{"compound": "gas-phase dissociative electron attachment e⁻ + Ti(OiPr)3 → Ti(OiPr)2 + OiPr⁻", "method": "ωB97M-V//ωB97X-D3(BJ)", "remark": "not checked against measurements", "0 K thermochemical limit for the reaction [eV]": 2.93}